Task: estimate the r2SCAN+rVV10 result for O2 adsorbed on α-cristobalite SiO2(101) with 4.9 Si-CH3 per nm² (adsorbed as the whole molecule, 0.61 per square nanometre) (remark: not checked against measurements; at best metastable, as a reacted form is lower in r2SCAN+rVV10).
Answer: adsorption energy (negative if bound) -0.13 eV

Q: What does optB88-vdW//rev-vdW-DF2 give for CH4 adsorbed on Al-terminated RuAl(100) precovered with 5.6 CH3 per nm² (1.07 nm² cell) (remark: the same calculation in rev-vdW-DF2 missed its lab check on clean surfaces)?
A: The adsorption energy (negative if bound) is -0.21 eV and the change in adsorption energy from the clean surface (positive if weaker) is -0.06 eV.